r2SCAN run on HfTi5N5 (C2/m) finished: net magnetization = 0.00 Bohr magnetons per atom
r2SCAN run on NaPt₄Si₄ (#97) finished: net magnetization = 0.00 Bohr magnetons per atom
r2SCAN+rVV10 run on Pt₁₁ZrS₂₄ (#148) finished: net magnetization = 0.00 Bohr magnetons per atom
HSE06 run on CoIn₁₆Si₁₅O₄₈ (#149) (remark: the magnetic order is undecided) finished: net magnetization = 0.01 Bohr magnetons per atom
r2SCAN run on Fe6CoGe (R-3m) finished: net magnetization = 2.21 Bohr magnetons per atom
r2SCAN run on K₂MgWO₂(AsO₄)₂ (#1) finished: net magnetization = 0.00 Bohr magnetons per atom
r2SCAN run on K4UO5 (P-1) finished: net magnetization = 0.00 Bohr magnetons per atom
r2SCANh run on Hf₂AlN MAX phase (#194) finished: net magnetization = 0.00 Bohr magnetons per atom
r2SCAN+rVV10 run on GaPSe₂S₂ (#14) finished: net magnetization = 0.00 Bohr magnetons per atom
HSE06+D3 run on CuAuInGaTe₄ (#82) finished: net magnetization = 0.00 Bohr magnetons per atom
HSE06 run on Mg₂PN₃ (#36) finished: net magnetization = 0.00 Bohr magnetons per atom
r2SCAN run on Hf₂ZrN₄ (#12) finished: net magnetization = 0.00 Bohr magnetons per atom